When La6ZnSi2 (Ama2) (spin-orbit: if heavy) is calculated with isotropic Eliashberg theory in r²SCAN, the superconducting critical temperature Tc (isotropic Migdal–Eliashberg, r2SCAN, with any spin–orbit coupling correction) is 7.7 K.
When K2NiF4-type strontium orthotitanate is calculated with r²SCAN with the gap of HSE06, with independent particles, the largest principal refractive index in the long-wavelength limit is 2.07 and the single-oscillator energy E0 is 8.2 eV.
When Ra3Mo2O9 (R-3c) is calculated with r2SCAN, the volume is 16 Å^3/atom.
We ran r²SCAN+U on CuCo2SiO5 (C2/m) and found that its G-modulus is 37 GPa and its tensile modulus is 100 GPa.
When HfZrO (021) (Pmn21) is calculated with r2SCAN, the γ_surf is 1.9 J m-2.
When ScSbTe (Pnma) is calculated with HSEsol, the E_form is -1.0 eV per atom.
When ZnAl2GeN4 (I-42m) is calculated with r²SCAN+rVV10, the r2SCAN-BTE κl ∥ a at 300 K is 85.95 W/(m K), the b-axis lattice thermal conductivity at 300 K from the Boltzmann transport equation with r2SCAN is 85.95 W/(m K), the c-axis lattice thermal conductivity at 300 K from the Boltzmann transport equation with r2SCAN is 76.51 W/(m K), the r2SCAN BTE mean free path Λ50 at 50% thermal conductivity accumulation at 300 K is 346.3 nm, the mean κ_lat at 300 K with no phonon–isotope scattering (r2SCAN phonon BTE) is 91.02 W/(m K) and the Γ_4ph/Γ_total of heat-carrying phonons at 300 K (r2SCAN, BTE) is 2.7 %.
We ran r2SCAN on actinium nitride (P63mc) and found that its D_calc is 8.02 g/cc, its ΔE vs. competing phases is -173 meV/atom and its cohesive energy of the solid is 5.45 eV per atom.
When YAgCr2O8 (I-4m2) is calculated with r2SCAN, the volume is 13 Å^3/atom.
We ran B3LYP on wurtzite zinc oxide (P63mc) and found that its E_form is -1.7 eV per atom. Experimentally, it has a formation enthalpy of -348.3 kJ/mol (zincite, 298 K).
We ran r2SCAN on antiperovskite Nd3PbN (Pm-3m) (no spin) and found that its E_form is -1.0 eV per atom.
We ran a model fitted to full electron-phonon transport (PBEsol, on bands fitted to HSE06's) on Cu2GaAlO4 (P-3m1) and found that its highest direction-averaged electron power factor (PF), modelled by a fit to full matrix elements is 9.0 μW/(cm K²).
When Al2GeTe (I-42d) is calculated with Boltzmann equation in r²SCAN+rVV10, the ratio of coherence conductivity κc to total lattice thermal conductivity κL at 300 K (BTE with the r2SCAN functional) is 0.66 %, the ratio of largest to smallest principal lattice thermal conductivity at 300 K from the phonon Boltzmann equation at the r²SCAN level is 1.11, the κ_lat along the lowest-conductivity axis (T = 300 K, BTE, r²SCAN) is 21.68 W/(m K), the average relative linewidth ⟨Γ/ω⟩ at 300 K from the r2SCAN phonon Boltzmann equation is 0.72 % and the directionally averaged lattice thermal conductivity κL at 300 K from the r2SCAN phonon BTE is 23.31 W/(m K).
We ran HSE06 on alpha-gallium nitride and found that its theoretical minimum direct band gap is 3.21 eV, its D_calc is 6.11 g/cc and its ΔE vs. competing phases is -554 meV/atom. Measurements on it find a band gap of 3.4 eV (bulk) and a density of 6.1 g/cm³ (wurtzite, 300 K).
When CaAs2P (P-1) is calculated with HSE06, the E_form is -0.6 eV per atom.
We ran Boltzmann equation in r²SCAN+rVV10, with Hg's mass set to 63.9 on HgGa4Sb4Te (R3m) (temperature: 300, mass of: Hg, mass: 63.9) and found that its Tr(κph)/3 at T = 300 K from the phonon Boltzmann equation at the r2SCAN level, with one atomic species assigned a different mass is 3.98 W/(m K), its largest eigenvalue of κ_lat (r2SCAN, phonon BTE, T = 300 K, one element's mass altered) is 4.99 W/(m K), its lattice thermal conductivity along the least conductive direction at 300 K (BTE, r2SCAN, one element's atomic mass modified) is 1.94 W/(m K), its ratio of maximum to minimum directional lattice thermal conductivity at 300 K from the Boltzmann transport equation with r2SCAN and an altered atomic mass for one element is 2.57, its direction-averaged κL at 300 K without isotope scattering (r2SCAN phonon BTE, modified atomic mass for one element) is 4.02 W/(m K) and its r²SCAN BTE mode-averaged phonon linewidth normalized by frequency at 300 K with mass substitution on one element is 2.59 %.
When Cd4BeSe5 (I-4) is calculated with HSE06, the volume is 26 Å^3/atom.
We ran r2SCAN on NbPtSi (112) (Pnma) and found that its electron work function is 4.7 eV.
We ran HSE06, of the electrons alone, at long wavelengths on cesium tellurite (P321) and found that its birefringence is 0.035 and its optical index n is 1.634.
When Ta2Ge (Pnma) is calculated with r2SCAN, the volume is 17 Å^3/atom.
When Ba2PrPt (P4/nmm) is calculated with r²SCAN+rVV10, the volume is 44 Å^3/atom.
When Ba3ZnTiWO9 (P63mc) is calculated with r²SCANh, the electronic dielectric constant is 4.17, the frequency of the softest optical mode at the Brillouin-zone center is 46 cm-1 and the frequency of the highest optical mode at the Γ point (LO–TO splitting included) is 846 cm-1.
When Ca5Ge3F (I4/mcm) is calculated with r2SCAN (remark: without scattering by electrons or spins; metallic, and in good metals electrons carry most of the heat; the lattice part leaves out scattering by electrons, so may be too high), the r2SCAN-BTE κl ∥ a at 300 K is 2.46 W/(m K), the b-axis lattice thermal conductivity at 300 K from the Boltzmann transport equation with r2SCAN is 2.46 W/(m K), the c-axis lattice thermal conductivity at 300 K from the Boltzmann transport equation with r2SCAN is 2.29 W/(m K), the mean κ_lat at 300 K with no phonon–isotope scattering (r2SCAN phonon BTE) is 2.45 W/(m K) and the phonon thermal conductivity κph in the direction where it is highest, from the Boltzmann equation with r2SCAN at 300 K is 2.46 W/(m K).
When anti-Ruddlesden-Popper Sr4Sb2O (I4/mmm) is calculated with r²SCAN+rVV10, the E_form is -1.8 eV per atom.
When Mn3Fe (P4/mmm) is calculated with r2SCAN, the theoretical Eg is 0.0 eV.
We ran r2SCAN on Ba2Ga3Sn (013) (Pmm2) and found that its γ_surf is 0.7 J m-2.
When TmFe5B2 (Immm) is calculated with r2SCAN (remark: 4f moments left out), the highest magnetic moment on any atom is 2.33 Bohr magnetons, the Js is 1.34 T, the abs((N_↑ − N_↓)/(N_↑ + N_↓)) at EF is 3 % and the energetic preference for ferromagnetism over the lowest-lying alternative ordering is 130 meV per magnetic atom.
We ran r²SCAN+U+rVV10 on AlVTe2O8 (P21/c) and found that its maximum directional κL at 300 K from the r2SCAN+U phonon Boltzmann transport equation is 3.83 W/(m K).
When La2W2O9 (P21/c) is calculated with r2SCAN, the E_form is -3.0 eV per atom. Measurements on La2W2O9 (P-1) find a formation enthalpy of -3707 kJ/mol.
When CdGaSbS (R3m) is calculated with Boltzmann equation in r²SCAN, the ratio of coherence conductivity κc to total lattice thermal conductivity κL at 300 K (BTE with the r2SCAN functional) is 0.43 %, the ratio of largest to smallest principal lattice thermal conductivity at 300 K from the phonon Boltzmann equation at the r²SCAN level is 1.18, the κ_lat along the lowest-conductivity axis (T = 300 K, BTE, r²SCAN) is 10.24 W/(m K), the average relative linewidth ⟨Γ/ω⟩ at 300 K from the r2SCAN phonon Boltzmann equation is 1.02 % and the avg. lattice thermal conductivity (LTC) at 300 K with the r2SCAN meta-GGA is 11.45 W/(m K).
When BiScO4 (P2/c) (wavelength: 248, thickness: 2000, diameter: 50, bias: 3, gap: HSE06, bands: hse06) is calculated with HSE06, with r²SCAN's spin-orbit correction, the theoretical energy gap of the photodiode's absorbing layer is 2.62 eV.
When AgCuCdSiTe4 (I-4) is calculated with r2SCAN, the theoretical minimum direct band gap is 0.62 eV.